Simulation summary

* sapphire (aluminum oxide), Ca–F defect pair (Ca$_\text{Al}$–F$_\text{O}$), charge state -1, total spin 1/2, approximate point group C1: r²SCAN on HSE06 geometries (remark: this charge is never the stable one) net spin on all the Al atoms 0.45 electrons, net spin on all the Ca atoms 0.12 electrons, net spin on all the F atoms 0.13 electrons, net spin on all the O atoms 0.30 electrons
* wurtzite AlN (P63mc), Y on Al's site next to a vacancy of N, charge 0, spin 1/2, about Cs symmetry: PBEsol on HSE06 geometries net spin on all the Al atoms 0.51 electrons, net spin on all the N atoms 0.25 electrons, net spin on all the Y atoms 0.24 electrons